1. amorphous InGaZnO4 (cooled at 3 K/ps), Ga atom (with a share of the trapped electrons; neighbours O at 1.83, 1.83 and 1.91 Å; nearest metal Zn at 2.57 Å; 1.46 Å from the defect) at an O vacancy (charge 0; the missing O was bonded to 2 In, 1 Ga and 1 Zn; nearest metals Ga at 1.5 Å, Zn at 1.8 Å, In at 2.0 Å, In at 2.5 Å and Zn at 3.3 Å): LAK ΔSCF on r2SCAN geometries (remark: not checked against measurements; a learned potential made the glass) core-level Ga 2p binding-energy shift (relative to its element's mean in the defect-free film) -0.39 eV